{"compound": "alpha-quartz germanium oxide", "system": "nearest-neighbor F_O–Si_Ge pair, charge +1, C1 symmetry, local vibrational mode: the 4th highest of 9, in a phonon gap", "method": "DFT-r2SCAN", "angle of the mode eigenvector to the crystallographic c axis at the defect's silicon atom [deg]": 36}